crystal, space group, case, method, remark, result
Cu2AlBSe4, I-4, uniaxial strain ε = -3% along [001], evGW0@PBEsol, -, calculated band-gap energy 2.28 eV
In4AlAs3Sb2, R3m, -1.5% biaxial strain in the (0001) plane, PBEsol, -, atomic volume 29.0 Å3/atom
Ga4NP3, P-4m2, -, r2SCAN, -, lattice parameter a 3.704 Å; cell parameter along the c axis 10.34 Å; calculated density 4.518 g/cc; average nearest-neighbor distance 2.234 Å
Sc2TiB6, P6/mmm, -, PET-OMAD-S (machine-learned potential), -, Voigt–Reuss–Hill shear modulus 201.7 GPa; E_Hill 453.3 GPa; elastic constant C11 525.0 GPa; elastic constant C12 51.35 GPa; elastic constant C13 81.67 GPa; elastic constant C33 350.0 GPa
intermetallic MgZrGa6, P4/mmm, -, AM05, doubtful: it includes the strain energy of another functional's geometry, ΔEf -0.30 eV atom⁻¹
CaCdZn2S4 (calcium cadmium zinc sulfide), Amm2, -, MACE-MPA-0+D3(BJ) (machine-learned potential), -, softest optical mode frequency at q = 0 (negative if unstable) 41.10 cm^-1
intermetallic Mo2WAl, Fm-3m, -, HSE06, -, elastic constant C44 136.2 GPa; Poisson's ratio (Voigt–Reuss–Hill average) 0.359; polycrystalline longitudinal sound velocity 5.652 km s⁻¹; aggregate shear-wave velocity VS 2.650 km s⁻¹; Debye temperature from elastic constants 358.3 K
Sn2GeSTe2, P3m1, at 8 gigapascals, PBEsol, without LO-TO splitting, ω_max(Γ) 219 cm^-1